Within r2SCAN+rVV10 with HSE06 band edges, cubic AlAs(110) with an orthorhombic LaFeO₃(100) overlayer is found to have a valence offset (film less substrate) of -2.57 eV and a conduction offset (film less substrate) of -0.889 eV.

a cubic CdS(110)/cubic Lu₂Ti₂O₇(110) junction was studied in r2SCAN+rVV10, where its work of separation equals 0.521 J/m², its shortest distance across equals 2.17 Å and its interface dipole equals 0.788 eV.

a hexagonal AuSn(0001)/HfO₂(010) [Pbca] junction was studied in r2SCAN+rVV10, where its shortest distance across equals 2.11 Å and its interface dipole equals -0.305 eV.

an orthorhombic perovskite NdScO₃(001)/orthorhombic perovskite BaTiO₃(010) junction was studied in r2SCAN+rVV10, where its work of separation equals 2.78 J/m², its shortest distance across equals 2.02 Å and its interface dipole equals -0.0103 eV.